At the LDA level, a (11-20) slab of FePt2Au (about 8 Å thick, with Ag for the outermost Au) shows an average DOS within approximately ±0.2 eV of the Fermi level of 0.787 states/eV per atom, a near-E_F spin polarization of -36.33 % and a max. atomic spin moment m_s of 3.115 Bohr magnetons. At the SCAN level, O substituting for N (site 6 of 6) in Ti6HfCN6 (R3m) (16.7% O) shows an average DOS within approximately ±0.4 eV of the Fermi level of 0.415 states/eV per atom. According to PBEsol, a Sc5AuCu4(101) slab (P4/mmm) (12.7 Å film) has an average DOS within approximately ±0.2 eV of the Fermi level of 0.814 states/eV per atom. According to r2SCAN+rVV10, a neutral Sn-on-Pt antisite in SnPt2S2Se4 (C2/m) (27-atom cell, from the pure elements) has a defect formation enthalpy ΔH_f of 0.0 eV. According to optPBE-vdW, a Co2Cu5(100) slab (C2/m) (12.3 Å film) has a work function φ of 4.8 eV. At the LDA level, a (110) slab of Ti2TaBi (about 12 Å thick) shows a work function φ of 4.1 eV. At the r2SCAN+D3(BJ) level, a neutral missing N atom (v_{N}) (next to 2 Al and 2 Ga) in Ga3Al5N4P4 (Pm) (32-atom cell, from the pure elements) (remark: doubtful: it includes the strain energy of another functional's geometry) shows a defect formation enthalpy ΔH_f of 3.3 eV. According to HSE06, an Al3PAs2(100) slab (C2) (17.8 Å film) has an E_vac − E_VBM of 5.9 eV. At the HISS level, Ag2HgSnS2Se2 (Fmm2) shows a calculated widest DOS gap near the Fermi level E_F of 1.095 eV and a calculated ε(lowest unoccupied) − ε(highest occupied) of 1.095 eV. At the r2SCAN level, the (101) surface of ScMo2Al4 (I4/mmm) (12.3 Å film) shows an average DOS within approximately ±0.2 eV of the Fermi level of 0.433 states/eV per atom. At the r2SCAN+rVV10 level, HfZr2Ga2 (P4/mbm) shows a cell volume per atom of 19 Å³/atom. At the r2SCAN+SOC level, a Ti5WGe2Si2(010) slab (Cmmm) (8.7 Å film) (remark: doubtful: it includes the strain energy of another functional's geometry) shows a surface energy per unit area of 1.3 J m⁻². According to rev-vdW-DF2, ordered In0.25Al0.75P (Pm) has a calculated widest DOS gap near the Fermi level E_F of 1.572 eV and a calculated ε(lowest unoccupied) − ε(highest occupied) of 1.572 eV. At the HSE06 level, the (110) surface of Ni3InAl2 (P4/mmm) (4.1 Å film) (remark: doubtful: it includes the strain energy of another functional's geometry) shows a surface energy per unit area of 1.6 J m⁻². According to HSE06, a neutral S-on-Se antisite (site 3 of 5) in Pb5SnSSe5 (P1) (36-atom cell) has a calculated widest DOS gap near the Fermi level E_F of 0.682 eV and a calculated ε(lowest unoccupied) − ε(highest occupied) of 0.682 eV. According to LDA, Cd at the Ti position (Cd_{Ti}) in TiPd2 (I4/mmm) (20% Cd) has an average DOS within approximately ±0.4 eV of the Fermi level of 0.674 states/eV per atom.